Simulation summary

r2SCAN meta-GGA run on Cu2Al2TeSe3 (C2), at 300 K finished: upper cut-off frequency enclosing 50% of the integrated spectral thermal conductivity κ(ω) for 100 nm grains = 45 cm-1, upper cut-off frequency enclosing 90% of the integrated spectral thermal conductivity κ(ω) for 100 nm grains = 110 cm-1
r2SCAN meta-GGA run on CaPtGeO6 (P-31c), calculated at 300 K finished: upper cut-off frequency enclosing 50% of the integrated spectral thermal conductivity κ(ω) for 100 nm grains = 91 cm-1, upper cut-off frequency enclosing 90% of the integrated spectral thermal conductivity κ(ω) for 100 nm grains = 155 cm-1
r2SCAN meta-GGA run on zircon-type YAsO4 (I41/amd), at 300 K finished: upper cut-off frequency enclosing 50% of the integrated spectral thermal conductivity κ(ω) for 100 nm grains = 106 cm-1, upper cut-off frequency enclosing 90% of the integrated spectral thermal conductivity κ(ω) for 100 nm grains = 233 cm-1
r²SCAN+rVV10 run on Pd2GeO6 (C2/m), calculated at 600 K finished: upper cut-off frequency enclosing 50% of the integrated spectral thermal conductivity κ(ω) for 100 nm grains = 130 cm-1, upper cut-off frequency enclosing 90% of the integrated spectral thermal conductivity κ(ω) for 100 nm grains = 261 cm-1
r2SCAN meta-GGA run on Cu2MgSiSeS3 (Cm), calculated at 600 K finished: upper cut-off frequency enclosing 50% of the integrated spectral thermal conductivity κ(ω) for 100 nm grains = 45 cm-1, upper cut-off frequency enclosing 90% of the integrated spectral thermal conductivity κ(ω) for 100 nm grains = 133 cm-1
r2SCAN meta-GGA run on BaHfGe2O7 (C2), calculated at 600 K finished: upper cut-off frequency enclosing 50% of the integrated spectral thermal conductivity κ(ω) for 100 nm grains = 73 cm-1, upper cut-off frequency enclosing 90% of the integrated spectral thermal conductivity κ(ω) for 100 nm grains = 256 cm-1
r²SCAN+rVV10 run on InAlS2 (C2/m), calculated at 300 K finished: upper cut-off frequency enclosing 50% of the integrated spectral thermal conductivity κ(ω) for 100 nm grains = 98 cm-1, upper cut-off frequency enclosing 90% of the integrated spectral thermal conductivity κ(ω) for 100 nm grains = 324 cm-1
r²SCAN+rVV10 run on Mg2HgZn2Se5 (I-4m2), calculated at 300 K finished: upper cut-off frequency enclosing 50% of the integrated spectral thermal conductivity κ(ω) for 100 nm grains = 69 cm-1, upper cut-off frequency enclosing 90% of the integrated spectral thermal conductivity κ(ω) for 100 nm grains = 116 cm-1